Calculated properties

SnPbSi4C5Ge in Cm
functional: r2SCAN meta-GGA
mean distance from Sn to its 2 nearest neighbours: 2.200 Å
mean distance from Pb to its 2 nearest neighbours: 2.240 Å

orthorhombic CaSnTa₂O₇ in #74
functional: DFT (PBEsol)
mean distance from Sn to its 2 nearest neighbours: 2.309 Å